CCu$_2$OV$_6$ [No. 123], +3% (001) biaxial strain / PBE / ε$_{zz}$ (z normal to the (001) plane) -2.142 %
α-BW, +1.6% (001) biaxial strain / r2SCAN / ε$_{zz}$ (z normal to the (001) plane) -1.171 %
AlCoCuTi [No. 99], +0.8% (001) biaxial strain / PBEsol / ε$_{zz}$ (z normal to the (001) plane) -0.923 %
Ge2STe [Cm], +1% biaxial strain in the (001) plane / r2SCAN / ε$_{zz}$ (z normal to the (001) plane) -0.873 %
ordered Ge$_{0.25}$Si$_{0.75}$O$_2$ [No. 81], +2.4% (001) biaxial strain / PBEsol / ε$_{zz}$ (z normal to the (001) plane) -1.124 %
La2AgZnSb4 [P-4m2], -2% biaxial strain in the (001) plane / r2SCAN / ε$_{zz}$ (z normal to the (001) plane) 2.140 %
Cu15Al4 [P4/mmm], -3% biaxial strain in the (001) plane / r2SCAN / ε$_{zz}$ (z normal to the (001) plane) 4.054 %
La2O2Te [I4/mmm], +1% biaxial strain in the (001) plane / PBE / ε$_{zz}$ (z normal to the (001) plane) -0.755 %